{"compound": "BiIn4Sb3", "space_group": "No. 215", "method": "DFT (LDA)", "energy of mixing from InSb and InBi in the F-43m structure [meV/atom]": 3.729}
{"compound": "Bi3In4Sb", "space_group": "No. 215", "method": "DFT-HSE06", "remark": "doubtful: it includes the strain energy of another functional's geometry", "energy of mixing from InSb and InBi in the F-43m structure [meV/atom]": 4.031}
{"compound": "In2BiSb", "space_group": "P-4m2", "method": "PBEsol+D3(BJ)", "remark": "doubtful: it includes the strain energy of another functional's geometry", "energy of mixing from InSb and InBi in the F-43m structure [meV/atom]": 4.440}